Computed values

Formula & Symmetry & Case & Method & Defect formation energy [eV] \\
\hline
tungsten titanium carbide (WTiC₂) & R3̄m & neutral Ti vacancy defect (VTi), 28-atom host supercell, chemical potentials taken from the elemental phases & DFT-PBE & 4.70 \\
GeS & - & neutral Ge vacancy defect (VGe) in a sheet, 32-atom cell, S-rich growth conditions & DFT-r2SCAN & 1.39 \\
Hf3TiC2N2 & P4mm & neutral C vacancy (next to 5 Hf and 1 Ti), 32-atom cell, from the pure elements & PET-OMAD-S (machine-learned potential) & 1.87 \\
cubic RbCdF₃ & Pm3̄m & neutral Cd vacancy defect (VCd), 40-atom host supercell, chemical potentials taken from the elemental phases & SevenNet-0 (machine-learned potential) & 6.01 \\
scandium iridium arsenide (ScIrAs) & P31m & neutral As vacancy defect (VAs) (next to 6 Ir and 3 Sc), 27-atom host supercell, chemical potentials taken from the elemental phases & DFT-PBEsol & 0.80 \\
wurtzite GaN & P63mc & neutral Ga vacancy, 36-atom cell, Ga-rich & SevenNet-0 (machine-learned potential) & 7.16 \\
B2 RuAl & - & neutral Ru vacancy defect (VRu), 32-atom cell, Ru-rich growth conditions & MACE-MPA-0 (machine-learned potential) & 1.39 \\
TaReS₂Te₂ & Imm2 & neutral S vacancy defect (VS) (next to 2 Re and 1 Ta), 24-atom host supercell, chemical potentials taken from the elemental phases & DFT-PBEsol & 3.83 \\